{"formula": "H-passivated Si(100)-2×1 surface (one H per dimer atom) relative to amorphous SiO2 with 4.1 OH groups per nm²", "case": "initial uptake of HfCl4 with no inhibitor, P_prec = 10 Pa", "xc": "transition-state theory on HSE06-D3(BJ)//r²SCAN+rVV10 (no better than guessing on published processes)", "remark": "r2SCAN+rVV10 missed its lab check on sticking probabilities; first steps on ideal surfaces, not a film's selectivity; one patch of a glass that a learned potential made; the limits are for a further step that takes 1 s or no time; the slab has a lower form; this approach missed its lab check on selectivity", "lower-limit uptake-rate ratio of hydrogen-passivated silicon to SiO2 at 150 °C (log10 scale)": -16.5, "lower-limit uptake-rate ratio of hydrogen-passivated silicon to SiO2 at 250 °C (log10 scale)": -14.2, "lower-limit uptake-rate ratio of hydrogen-passivated silicon to SiO2 at 350 °C (log10 scale)": -12.5, "upper bound on log10 of the ratio of the uptake rate on H-terminated Si to that on SiO2 at 150 °C": -10.7, "upper bound on log10 of the ratio of the uptake rate on H-terminated Si to that on SiO2 at 250 °C": -9.5, "upper bound on log10 of the ratio of the uptake rate on H-terminated Si to that on SiO2 at 350 °C": -8.6}